Calculations on PH3 adsorbed on a free monolayer of h-BN (coverage 0.74 per nm², intact) with r²SCAN+rVV10 yield a shortest nonbonded distance from adsorbate P to surface N of 3.35 Å and a largest change in P-H bond length on adsorption of 0.001 Å.